| Formula | Case | Theory | Remark | Result |
|---|---|---|---|---|
| loss of one H atom from adsorbed CH$_2$CHCHC to the Rh(100) surface, leaving CHCHCHC* and H* | - | rev-vdW-DF2 | not checked against measurements | reaction energy E$_{rxn}$, non-interacting separate adsorbates -0.16 eV |
| decomposition of chemisorbed or physisorbed RuCl(CO) to surface-bound Ru(CO) and Cl on Al/Ru-terminated RuAl(110) | - | RPBE//rev-vdW-DF2 | this method puts whole depositions too far uphill | reaction energy E$_{rxn}$, non-interacting separate adsorbates 0.52 eV |
| surface reaction CH$_3$CH$_2$I_ads → C$_2$H$_5$_ads + I_ads on Ir(111) with 2.9 × 10¹⁴ cm⁻² of preadsorbed CH$_2$CHCH$_2$ | 1.03 nm² cell | rev-vdW-DF2 | not checked against measurements | reaction energy E$_{rxn}$, non-interacting separate adsorbates -1.24 eV |
| the reaction Al(iPr-amd)Cl2* → AlCl2* + iPr-amd* on Al/Cu-terminated η2-CuAl(001) (axes b < c < a) | iPr-amd: N,N'-diisopropylacetamidinate | optB88-vdW//rev-vdW-DF2 | this method puts whole depositions too far uphill | reaction energy E$_{rxn}$, non-interacting separate adsorbates -0.11 eV |
| NH$_2$-terminated α-cristobalite SiO$_2$(101) at 4.9 NH$_2$ nm⁻² | etch step (*O)3Si(NH2) + HCl(g) → (*O)2SiCl(NH2) + *OH (HCl breaking the Si-O back bond), 1.63 nm² cell | rev-vdW-DF2//r2SCAN+rVV10 | not checked against measurements; the surface is metastable, as it has a lower form | E(product) − E(separated reactants) 0.80 eV; reaction energy ΔE at the best site identified (product minus isolated reactants) 0.15 eV |
| the reaction (Cp)* → cyclo[CCHCHCHCH]* + H* on Pt(111) | - | optB88-vdW//rev-vdW-DF2 | not checked against measurements | reaction energy E$_{rxn}$, non-interacting separate adsorbates 0.89 eV |
| elementary step AlF$_3$* + * → AlF$_2$* + F* on Ni$_2$Al$_3$(10$\bar{1}$1) with Al termination | - | optB88-vdW//rev-vdW-DF2 | this method puts whole depositions too far uphill | reaction energy E$_{rxn}$, non-interacting separate adsorbates 0.41 eV |
| Cl elimination from adsorbed cyclo[CH(SiCl$_3$)CHCHCHCH] to adsorbed cyclo[CH(SiCl$_2$)CHCHCHCH] plus adsorbed Cl on the Si-terminated Mo$_5$Si$_3$(110) surface | - | RPBE//rev-vdW-DF2 | not checked against measurements | reaction energy E$_{rxn}$, non-interacting separate adsorbates -0.75 eV |
| decomposition of chemisorbed or physisorbed Hf(NH$_3$)F$_4$ to surface-bound Hf(NH$_3$)F$_3$ and F on Hf/N-terminated HfN(100) | - | r2SCAN+rVV10//rev-vdW-DF2 | this method puts whole depositions too far uphill | reaction energy E$_{rxn}$, non-interacting separate adsorbates 0.58 eV |
| the reaction HI* → H* + I* on Al-terminated D023-ZrAl3(110) | - | rev-vdW-DF2 | not checked against measurements | reaction energy E$_{rxn}$, non-interacting separate adsorbates -1.87 eV |
| reaction Mo(cyclo[CCHCHCHCH])* → Mo* + cyclo[CCHCHCHCH]* on Mo/Si-terminated tetragonal MoSi2(110) | - | optB88-vdW//rev-vdW-DF2 | this method puts whole depositions too far uphill | reaction energy E$_{rxn}$, non-interacting separate adsorbates 1.37 eV |
| the reaction ScCp3* → Sc(cyclo[CCHCHCHCH])Cp2* + H* on Sc/Si-terminated ScSi(010) (axes c < a < b) | - | rev-vdW-DF2 | this method puts whole depositions too far uphill; an adsorbate's ring lies on the surface, and has nearly left its metal | reaction energy E$_{rxn}$, non-interacting separate adsorbates -0.80 eV |